Computed values

[DFT (LDA)] BaCu₂Te₂(010) (No. 62), 4.4 Å thick layer: EA = 2.56 eV
[PET-OMat-S (machine-learned potential)] AgCu6 (Immm): bulk modulus B_0 = 130 GPa
[vdW-DF-cx] Sc2HfIr3 (P4/mmm), (110) surface, 6.6 Å film: work function = 3.89 eV
[hybrid DFT (HSE06)] MgCd₃Hg₂Te₆ (No. 5), In at the Hg position (site 2 of 2), 1-in-6 replacement (remark: doubtful): substitutional energy = 0.41 eV
[TPSS] TaNb₆C₂N₅ (No. 187): density of states N(E) averaged over approximately E_F ± 0.4 eV = 0.384 states/eV per atom
[hybrid DFT (HSE06)] zinc-blende AlP: longitudinal wave speed c_L in a polycrystal = 8.245 km s⁻¹, transverse elastic wave velocity in the polycrystal = 4.680 km s⁻¹, Debye temperature derived from elastic moduli = 566.3 K [expt.: Debye temperature = 687 K (300 K)]
[SevenNet-0 (machine-learned potential)] Ni₃C (No. 182), Pd at the Ni position, 1-in-18 replacement: substitutional energy = 0.50 eV
[WC] PdNi₄Cu₃ (No. 13), Pt at the Pd position, 1-in-4 replacement: density of states N(E) averaged over approximately E_F ± 0.4 eV = 1.239 states/eV per atom, net spin magnetization integrated over the cell = 7.712 μB, largest on-site spin moment = 0.493 μB
[DFT (r2SCAN)] TiNbRu3Al (Amm2), (010) surface, 8.6 Å film: work function = 4.61 eV
[DFT (r2SCAN)] WMoIrAg (No. 51): calculated bandgap = 0.00 eV
[r2SCAN+rVV10] TaRh(100) (No. 51), 20.4 Å thick layer: work function = 4.52 eV
[DFT (LDA)] AuAsO₄(100) (No. 82), 15.1 Å thick layer (remark: doubtful: it includes the strain energy of another functional's geometry): γ_surf = 0.42 J/m^2
[DFT (PBEsol)] BaAu₂GaSi (No. 129): elastic stiffness constant C33 = 124.3 GPa, elastic stiffness constant C44 = 43.54 GPa, Poisson's ratio (Voigt–Reuss–Hill average) = 0.319, longitudinal wave speed c_L in a polycrystal = 3.671 km s⁻¹, transverse elastic wave velocity in the polycrystal = 1.893 km s⁻¹, Debye temperature derived from elastic moduli = 227.8 K
[DFT (r2SCAN)] Sc₆O₄N (No. 5): density of states N(E) averaged over approximately E_F ± 0.4 eV = 0.396 states/eV per atom, Hill shear modulus = 99.53 GPa, Hill-averaged Young's modulus = 248.8 GPa, energy of mixing ΔE_mix (reference states: Sc₆N₅ and Sc₆O₅, both in space group C2/m) = -43.07 meV per atom, Poisson's ratio (Voigt–Reuss–Hill average) = 0.250, longitudinal wave speed c_L in a polycrystal = 8.322 km s⁻¹
[hybrid DFT (HSE06)] CaAuZn₃, (100)-cut slab, ~8 Å thick, outermost Au replaced by Ag: calculated bandgap = 0.00 eV
[DFT (r2SCAN)] CoNi₄Cu (No. 123): bulk modulus B_0 = 210 GPa
[GAM] Mg₂Al₂S₂Se₃, neutral Se vacancy (3-fold site) in a sheet, calculated in a cell of 36 atoms: EA = 4.22 eV
[DFT (LDA)] ScSiSe₃ (No. 148): average electron effective mass = 0.97 m₀
[DFT (r2SCAN)] rorisite (CaFCl), neutral Cl vacancy, calculated in a cell of 48 atoms: net spin magnetization integrated over the cell = 1 μB, largest on-site spin moment = 0.023 μB
[DFT (PBEsol)] K2SCl4Br2 (I4/m): elastic stiffness constant C13 = 12.20 GPa, elastic stiffness constant C33 = 21.69 GPa, elastic stiffness constant C44 = 7.08 GPa, Poisson's ratio (Voigt–Reuss–Hill average) = 0.311, longitudinal wave speed c_L in a polycrystal = 2.906 km s⁻¹, transverse elastic wave velocity in the polycrystal = 1.522 km s⁻¹
[HISS] CdHg₂Zn₂Se₅(010) (No. 44), 8.3 Å thick layer (remark: doubtful: it includes the strain energy of another functional's geometry): γ_surf = 0.28 J/m^2
[DFT (r2SCAN)] CaAuAl₂(001) (No. 63), 10.5 Å thick layer: γ_surf = 1.38 J/m^2
[DFT (PBEsol)] Zr₁₀FeSb₅ (No. 5), neutral Zr vacancy (15-fold site), relative to the pure elements, supercell of 32 atoms: ΔE_f = 2.40 eV
[vdW-DF3-opt2] Zr₅Te₆ (No. 164) (remark: doubtful: it includes the strain energy of another functional's geometry): formation energy from the elements = -0.92 eV per atom
[LAK] TiS (No. 194), Se at the S position, 1-in-18 replacement: density of states N(E) averaged over approximately E_F ± 0.4 eV = 0.612 states/eV per atom
[r2SCAN+D3(BJ)] Hf₂TiSiC₄ (No. 156), Ta at the Ti position, 1-in-4 replacement (remark: doubtful): net spin magnetization integrated over the cell = 0.250 μB, largest on-site spin moment = 0.011 μB
[PET-OMat-S (machine-learned potential)] Ru₂CoNiGe₄ (No. 8) (remark: without LO-TO splitting): highest optical phonon frequency at Γ = 296 cm^-1
[DFT (r2SCAN)] CaSnO₃(112̄0) (No. 148), 11.0 Å thick layer: calculated E_g^dir = 2.908 eV
[r2SCAN+rVV10] Co2Ni2InSnSb2 (Pmm2): formation energy from the elements = -0.07 eV per atom
[DFT (LDA)] Ga4Al4As7Sb (Cm), neutral Ga vacancy (site 2 of 4), 32-atom cell, from the pure elements (remark: doubtful: it includes the strain energy of another functional's geometry): ΔE_f = 2.80 eV
[DFT (PBEsol)] Cs₂Cd₂SPo₂(010) (No. 12), 4.7 Å thick layer: EA = 2.78 eV
[DFT (PBEsol)] H₂FePO₅ (No. 15), N at the O position (next to 2 H), doped with 5% nitrogen (remark: not the ground state; doubtful: the cell isn't fully relaxed): net spin magnetization integrated over the cell = 19 μB, largest on-site spin moment = 3.897 μB